DFT results

amorphous 3:1:1 indium-gallium-zinc oxide, 13 non-hydroxyl O atoms (those within 4 Å of the defect) at interstitial H (charge +1; as a hydroxyl; nearest metals Zn at 2.3 Å, In at 2.6 Å, In at 2.6 Å, In at 2.6 Å and In at 3.0 Å) by DFT-r2SCAN (remark: not checked against measurements; a learned potential made the glass; the structure isn't a minimum in HSE06; includes a lasting rearrangement of the glass; without the cell's charged background, about 0.2 eV higher per unit of positive charge) → mean O 1s binding energy shift in the initial-state approximation, relative to the same atoms without the defect 0.10 eV
a-InGaO (In:Ga = 1:2), Ga atom (bonded to 5 O at 1.87 to 2.22 Å), sample 3, generated by quenching, no defect introduced by HSE06 on r2SCAN geometries (remark: such values missed their lab check; a learned potential made the glass) → ⁷¹Ga C_Q -18.6 MHz
zircon (ZrSiO₄), Li-for-Si substitution by DD-RSH-CAM → nearest-neighbour Li–O distance, charge state +3 1.81 Å, magnitude of the Li displacement from its lattice site for defect charge +3 1.88 Å, nearest-neighbour Li–O distance, charge state +2 1.75 Å, magnitude of the Li displacement from its lattice site for defect charge +2 1.86 Å, nearest-neighbour Li–O distance, charge state +1 1.75 Å, magnitude of the Li displacement from its lattice site for defect charge +1 1.76 Å
monoclinic zirconium dioxide in P2₁/c, complex formed by a vacant O site and a Ta-for-Zr substitution, most favourable atomic arrangement for each defect charge by DFT-HSE06 (remark: not checked against measurements) → defect relaxation volume in charge state -1 at EF = E_VBM -4.3 Å3, relaxation volume for q = -1, EF at the CBM -3.7 Å3, linear strain dependence of the formation energy under in-plane biaxial tension on (001), defect charge -1, Fermi level pinned at the valence band edge -31 meV/%, rate of change of formation energy with axial tensile strain, stress applied along [100] only, charge -1, electron chemical potential at the valence band maximum -15 meV/%
a-ZrO₂ on a-Al₂O₃, Zr atom (bonded to 6 O at 2.01 to 2.18 Å; 2.7 Å from the defect's centre; 3.0 Å into the amorphous ZrO2 from the interface) at interstitial H (charge +1; 4.1 Å into the amorphous ZrO2 from the interface) in a stack by HSE06 ΔSCF (remark: atoms' shifts narrowly missed their lab check; one small model of the interface) → Zr 3d core-level shift relative to the same atom in the defect-free structure 0.37 eV
clean Ir(111) single-crystal surface, ordered monolayer of the alcohol C8H18O (R-OH → RO* + ½ H2, R = octyl), packing density 4.49 molecules/nm², 2 per supercell by rev-vdW-DF2 (remark: this kind of calculation missed its lab check; such tilts were far too large) → mean tilt angle θ of the tails relative to the surface normal 40 deg
H₂ adsorbed on Cl-precovered (5.6 nm⁻²) Al-terminated RuAl(100), surface cell area 1.07 nm² by r2SCAN+rVV10//rev-vdW-DF2 (remark: the same calculation in rev-vdW-DF2 missed its lab check on clean surfaces; the search may have missed a lower arrangement of the layer) → adsorption energy E_ads (negative = bound) -0.28 eV, change in adsorption energy relative to the clean surface (positive = weaker binding) -0.23 eV
otherwise hydrogen-terminated Si(001) 2x1 surface, reaction GeH3SiH3(g) → GeH2SiH3* + H* (dissociative adsorption) at neighbouring atoms of two dimers in one row (bare Si and bare Si), 2.36 nm² surface cell by transition-state theory on rev-vdW-DF2//r2SCAN+rVV10 (remark: r2SCAN+rVV10 missed its lab check on barriers) → decadic logarithm of the rate per available site in 1/s, from the gas phase over the barrier, at 1 Torr and 600 °C 4.4, decadic logarithm of the rate per available site in 1/s, from the gas phase over the barrier, at 1 Torr and 800 °C 3.9, decadic logarithm of the rate per available site in 1/s, from the gas phase over the barrier, at 1 Torr and 1000 °C 3.6, log10 k_ads→TS (k in s⁻¹) at 400 °C 12.1, log10 k_ads→TS (k in s⁻¹) at 600 °C 12.1, log10 k_ads→TS (k in s⁻¹) at 800 °C 12.2
ferroelectric orthorhombic hafnia, complex formed by a vacant O site and a Mg-for-Hf substitution, charge +1, spin 1/2, on the O site with 3 Hf at a mean 2.10 Å, about C1 symmetry, nucleus: Mg with 6 O at 2.05 to 2.27 Å, part of the defect, 2.24 Å from the atom with the most spin by r2SCAN on HSE06 geometries (remark: this charge is never the stable one; the electron may be partly the host's own) → ²⁵Mg quadrupolar coupling constant CQ -8.96 MHz, spin-up minus spin-down electron count in the atom's Voronoi cell -0.004 electrons
a 6-atom Rh cluster on α-cristobalite SiO2(101) with 4.9 single silanols per nm², lowest form found, unreacted with the surface by rev-vdW-DF2 (remark: the same calculation in r2SCAN+rVV10 missed its lab check; may include a change of the surface itself; the intact adatom is only metastable) → energy gain per atom on clustering of isolated adatoms (positive if clustering is favourable) 2.08 eV
pristine (110) surface of rutile TiO₂, ordered monolayer of the alcohol C10H5F17O (R-OH → RO* + H*, R = 1H,1H,2H,2H-perfluorodecyl, H* on a surface anion), packing density 3.49 molecules/nm², 2 per supercell by rev-vdW-DF2 (remark: this kind of calculation missed its lab check; sensitive to the slab's thickness; protons moved, so the layer isn't quite the equation's product) → monolayer height, measured from the uncoated surface's highest atom to the molecules' highest atom with H omitted 12.9 Å
the reaction CH2* → CH* + H* on Rh(100) by rev-vdW-DF2 (remark: this method missed its lab check) → ETS − EIS, with the adsorbed reactant as initial state 0.02 eV
splitting in aqueous solution, by the F⁻ anion with the NH₄⁺ cation, of the Si–N bond in the Si(NHSiH₃)₂(OH)-NHSiH₃ cluster used to model silicon nitride, 3 extra explicit H2O, [preassociated etchant] = 1 M, associative mechanism by ωB97M-V/SMD//B3LYP-D4 (remark: this method missed its lab check) → electronic energy of TS1 (Si–F bond formation) relative to the isolated reactants -30.4 kJ/mol, ΔEel (separated reactants → INT1 adduct) -52.2 kJ/mol, electronic energy of TS2 (H transfer) relative to the separated reactants -21.0 kJ/mol, relative electronic energy of the second intermediate (adduct, separated reactants set to zero) -47.6 kJ/mol, ΔEel of the Si–N bond-breaking transition state TS3 vs. separated reactants -31.2 kJ/mol
amorphous 2:1:2 indium-gallium-zinc oxide, In atom (with a share of the trapped electrons; neighbours O at 2.03, 2.16 and 2.19 Å; nearest metal Zn at 2.69 Å; 1.64 Å from the defect) at an O vacancy with one H 3.5 Å away (charge -1; as H on metal; the missing O was bonded to 2 In and 1 Zn; the metals nearest to the vacant site are In at 1.6 Å, Zn at 1.7 Å, Zn at 1.8 Å, In at 3.6 Å and Zn at 4.0 Å) by HSE06 on r2SCAN geometries (remark: such values missed their lab check, which had only other elements; a learned potential made the glass; metals trap two of the electrons, and in HSE06 such forms are almost never as stable as charge +1) → ¹¹⁵In C_Q -383 MHz, ηQ 0.53
C2H4 adsorbed on bare bixbyite Y2O3(111), coverage 0.52 per nm², intact by r2SCAN+rVV10 → adsorption energy (negative if bound) -0.62 eV
the reaction Al(dmap)(CH3)2* → Al(CH3)2* + dmap* on Cu(111), dmap: 1-dimethylamino-2-propoxide by optB88-vdW//rev-vdW-DF2 (remark: the same calculation in rev-vdW-DF2 missed its lab check; DFT didn't follow the whole path) → ETS − EIS, with the adsorbed reactant as initial state 1.15 eV, ETS − E(gas-phase reactant) 0.02 eV
sapphire (aluminum oxide), complex formed by a Zr-for-Al substitution and an Y-for-Al substitution, charge 0, spin 1/2, about C3 symmetry, nucleus: Zr with 6 O at 2.05 to 2.16 Å, part of the defect and with the most spin by DFT-HSE06 → spin-up minus spin-down electron count in the atom's Voronoi cell 0.604 electrons, Ns↑ − Ns↓ in the atom's PAW sphere 0.056 electrons, Np↑ − Np↓ in the atom's PAW sphere -0.003 electrons, Nd↑ − Nd↓ in the atom's PAW sphere 0.465 electrons, atomic f spin population ρf (PAW sphere) 0.001 electrons
vapor-phase conversion of TiF₄ and SiCl(CH₃)₃ into TiClF₃ and SiF(CH₃)₃ by exchange of ligands by transition-state theory with Eckart tunneling on PW6B95-D3(BJ)//ωB97X-D3(BJ) (remark: not checked against measurements) → base-10 logarithm of the limiting high-pressure rate constant k∞ in cm³ molecule⁻¹ s⁻¹ at 100 °C -24.4, base-10 logarithm of the limiting high-pressure rate constant k∞ in cm³ molecule⁻¹ s⁻¹ at 200 °C -22.4, base-10 logarithm of the limiting high-pressure rate constant k∞ in cm³ molecule⁻¹ s⁻¹ at 300 °C -21.1, base-10 logarithm of the limiting high-pressure rate constant k∞ in cm³ molecule⁻¹ s⁻¹ at 400 °C -20.1
near-interfacial V_O defect containing 2 added H atoms, a-Al₂O₃ on a-SiO₂, 1.7 Å deep in a-SiO₂, measured from interface 1 by DFT-r2SCAN (remark: one site in one model; the same calculation in HSE06 missed its lab check) → ε(+2/0) − E_VBM, a-Al₂O₃ 2.79 eV
solid Tb(thd)3(C7H10N2) (C7H10N2 has SMILES CN(C)c1ccncc1), molecular crystal, space group P21, 2 formula units per primitive cell by rev-vdW-DF2 → mean bond length ⟨d(Tb–O)⟩ 2.302 Å, mean bond length ⟨d(Tb–N)⟩ 2.514 Å, nearest C–H distance between neighboring molecules 2.68 Å, shortest intermolecular d(H···H) 2.13 Å, shortest intermolecular d(C···C) 3.39 Å, nearest Tb–C distance between neighboring molecules 4.27 Å
β-Si₃N₄(0001) with surface densities of 6.0 nm⁻² for NH₂ and 6.0 nm⁻² for NH, band of the symmetric C-H stretch of CH3 bonded to C (one mode per cell) at the reacting site after the step N-Hf(NH2)(NEtMe)2* + NH3 → N-Hf(NH2)2(NEtMe)* + HNEtMe (earlier: Hf(NEtMe)4 binds at N-H and loses NEtMe as HNEtMe, then NH3 replaces the grafted group's NEtMe with NH2, releasing HNEtMe), cell area 1.5 nm² by DFT-PBEsol (remark: the product may have lower forms) → mean bond distance of the stretching bonds 1.104 Å
aluminum nitride, complex formed by a Ti-for-Al substitution and a Li-for-Al substitution, charge 0, spin 1/2, about Cs symmetry, nucleus: N with 4 Al at 1.89 to 1.90 Å, 2.89 Å from the atom with the most spin by DFT-HSE06 → Np↑ − Np↓ in the atom's PAW sphere 0.032 electrons
magnesia, complex formed by a Ti-for-Mg substitution and a B-for-Mg substitution, charge -1, spin 1, about Cs symmetry, nucleus: O with 4 Mg at 1.89 to 2.09 Å and 1 Ti at 2.08 Å, 2.08 Å from the atom with the most spin by DFT-HSE06 → ¹⁷O A_iso 11.5 MHz, ¹⁷O anisotropic hfi parameter (A∥ − a)/2 1.42 MHz, nuclear quadrupole coupling constant of ¹⁷O 3.76 MHz, quadrupolar asymmetry parameter ηQ 0.12, spin-up minus spin-down electron count in the atom's Voronoi cell -0.005 electrons, Ns↑ − Ns↓ in the atom's PAW sphere -0.003 electrons
hydroxylated wurtzite ZnO(0001), with 5.6 bridging OH per nm², C atom (in C4H13N2Si; bonded to 3 H and N; one of 4 alike) of the adsorbed product of the step O-H* + SiH(NMe2)3 → O-SiH(NMe2)2* + HNMe2, coverage 0.92 per nm² by PBEsol ΔSCF on r2SCAN+rVV10 geometries (remark: its lab check passed, but had no case like this; the slab has an unscreened polarization field; the slab's own field lowers the top's lines by roughly 0.2 eV against the substrate's; the product may have lower forms) → C 1s BE (vs. E_vac of the adsorbate-free surface, one-point calibration to experiment) 289.36 eV